When the etch step (*O)2SiF2 + H2O(g) + H2O(g) → (*O)SiF2(OH) + *OH + H2O(g) (H2O breaking the Si-O back bond, with a second H2O as the proton's relay) on hydroxylated α-quartz SiO2(0001) (9.7 geminal silanols/nm²) (in-plane cell area of 1.44 nm²) is calculated with HSE06-D3(BJ)//r2SCAN+rVV10, the E_LUMO − E_vac of the slab (after the step, any gaseous product desorbed) is -1.65 eV. When the etch step (*O)(*Si)(*SiH)SiF + HF(g) + H2O(g) → (*Si)(*SiH)SiF2···*OH + H2O(g) (HF adding across the Si-O back bond, with H2O as the proton's relay; O inserted in one of its back bonds) on silicon (100) surface in the 2×1 reconstruction with one hydrogen atom at each end of every dimer (in-plane cell area of 1.18 nm²) is calculated with HSE06-D3(BJ)//r2SCAN+rVV10 (remark: its k-points omit Γ, so the gap may be too wide), the E_LUMO − E_vac of the slab (after the step, any gaseous product desorbed) is -3.62 eV.